{"formula": "CuS3TlZr", "sg": "Cmcm", "xc": "r2SCAN", "energy above hull (E_hull) [meV/atom]": 0.0, "cohesive energy of the solid [eV atom⁻¹]": 4.60, "crystal density [g cm⁻³]": 5.81, "energy of formation including the spin-orbit interaction [eV atom⁻¹]": -1.154}